DFT results

orthorhombic K2Na2Sb2F10·3H2O [Cmcm] | r2SCAN meta-GGA | O 2p orbital occupancy per atom: 5.0 | band center ε_2p − E_VBM of occupied O states: -3.66 eV | H 1s orbital occupancy per atom: 0.4 | band center ε_1s − E_VBM of occupied H states: -6.96 eV | F 2p orbital occupancy per atom: 5.7 | band center ε_2p − E_VBM of occupied F states: -3.35 eV